Simulation summary

compound & space group & method & result \\
\hline
IrPd2Zn4 & I4/mmm & r2SCAN & average Bader charge of Ir -0.94 e; average Bader charge of Pd -0.48 e; average Bader charge of Zn 0.47 e \\
BaGa$_{2}$Pt$_{2}$ & P2$_{1}$/c & r2SCAN & average Bader charge of Ba 1.36 e; average Bader charge of Pt -1.13 e; average Bader charge of Ga 0.45 e \\